We ran r2SCAN shifted to the HSE06 gap on BaBi6O4(AsO4)4 [P-1] and found that its refractive index at 589 nm (at 24° from b) is 2.09, its refractive index at 589 nm (at 51° from c) is 2.12 and its refractive index at 589 nm (at 43° from a) is 2.14.